Computed values

With ωB97M(2)//PBE0-D3(BJ), we obtain for the gas-phase reaction WF2 → WF + F (remark: spin-orbit coupling is treated only roughly; a ground state's spin is unsure) a BDE_298 of 609.1 kJ/mol.
Calculations on the gas-phase reaction WF3Cl3 → WF2Cl3 + F with r²SCAN-D4//PBE0-D3(BJ) yield a BDE_298 of 430.5 kJ/mol.
With CCSD(T)//PBE0-D3(BJ), we obtain for the gas-phase reaction AlF3(OMe2) → AlF3 + Me2O a BDE_298 of 148.8 kJ/mol.
Calculations on the gas-phase reaction GeCl3Br → GeCl2Br + Cl with CCSD(T)//PBE0-D3(BJ) yield a BDE_298 of 366.6 kJ/mol.
With ωB97M(2)//PBE0-D3(BJ), we obtain for the gas-phase reaction SbCl2(SMe) → SbCl2 + SMe (remark: not checked against measurements) a BDE_298 of 248.5 kJ/mol.
With r²SCAN-D4//PBE0-D3(BJ), we obtain for the gas-phase reaction IrCp(CO)(thf) → IrCp(thf) + CO (thf: tetrahydrofuran) (remark: not checked against measurements) a BDE_298 of 300.2 kJ/mol.
Calculations on the gas-phase reaction AlCl2(NEtMe) → AlCl2 + NEtMe with ωB97M(2)//PBE0-D3(BJ) (remark: not checked against measurements) yield a BDE_298 of 392.1 kJ/mol.
With PBE0-D3(BJ), we obtain for the gas-phase reaction PdCl2(PMe3)2 → PdCl2(PMe3) + PMe3 (remark: not checked against measurements) a BDE_298 of 177.0 kJ/mol and an entropy change of the reaction at 298 K and 1 bar of 178 J/(mol K).
Calculations on the gas-phase reaction Mo(NEtMe)5 → Mo(NEtMe)4 + NEtMe with PBE0-D3(BJ) (remark: not checked against measurements) yield a BDE_298 of 113.9 kJ/mol and an entropy change of the reaction at 298 K and 1 bar of 214 J/(mol K).
With PBE0-D3(BJ), we obtain for the gas-phase reaction Hf(NMe2)4(thf) → Hf(NMe2)4 + THF (thf: tetrahydrofuran) (remark: not checked against measurements) a BDE_298 of 44.7 kJ/mol and an entropy change of the reaction at 298 K and 1 bar of 194 J/(mol K).
With PBE0-D3(BJ), we obtain for the gas-phase reaction HfF2Cl2 → HfF2Cl + Cl (remark: not checked against measurements) a BDE_298 of 502.2 kJ/mol and an entropy change of the reaction at 298 K and 1 bar of 138 J/(mol K).
Calculations on the gas-phase reaction ZrCl4(NHMe2) → ZrCl4 + HNMe2 with ωB97M-V//PBE0-D3(BJ) (remark: not checked against measurements) yield a BDE_298 of 107.5 kJ/mol, a ΔG (298 K, 1 bar) of 60 kJ/mol, a ΔG (500 K, 1 bar) of 27 kJ/mol and a ΔG (700 K, 1 bar) of -6 kJ/mol.
Calculations on the gas-phase reaction TiCl3(NHiPr) → TiCl3 + NHiPr with ωB97M-V//PBE0-D3(BJ) (remark: not checked against measurements; unsure, as CCSD(T) disagrees) yield a BDE_298 of 305.1 kJ/mol, a ΔG (298 K, 1 bar) of 249 kJ/mol, a ΔG (500 K, 1 bar) of 208 kJ/mol and a ΔG (700 K, 1 bar) of 168 kJ/mol.
Calculations on the gas-phase reaction Mg(acac)2(NMe3) → Mg(acac)2 + NMe3 (acac: acetylacetonato) with ωB97M-V//PBE0-D3(BJ) (remark: not checked against measurements) yield a BDE_298 of 67.5 kJ/mol, a ΔG (298 K, 1 bar) of 21 kJ/mol, a ΔG (500 K, 1 bar) of -13 kJ/mol and a ΔG (700 K, 1 bar) of -46 kJ/mol.
With ωB97M-V//PBE0-D3(BJ), we obtain for the gas-phase reaction PbF → Pb + F (remark: spin-orbit coupling is treated only roughly) a BDE_298 of 390.7 kJ/mol, a ΔG (298 K, 1 bar) of 366 kJ/mol, a ΔG (500 K, 1 bar) of 348 kJ/mol and a ΔG (700 K, 1 bar) of 330 kJ/mol.
Calculations on the gas-phase reaction Fe(dmamp)2 → Fe(dmamp) + dmamp (dmamp: 1-dimethylamino-2-methyl-2-propoxo) with PBE0-D3(BJ) (remark: not checked against measurements; the functionals disagree widely; a ground state's spin is unsure) yield a BDE_298 of 434.0 kJ/mol and an entropy change of the reaction at 298 K and 1 bar of 224 J/(mol K).